formula, symmetry, method, result
KCu2Se2, I4/mmm, r2SCAN meta-GGA, DOS(EF) 0.52 per eV per atom
LaRh₂Zn₉, I4₁/amd, r2SCAN meta-GGA, C11 162 GPa; C12 94.0 GPa; C13 65.4 GPa; C33 188 GPa; C44 38.0 GPa; C66 32.0 GPa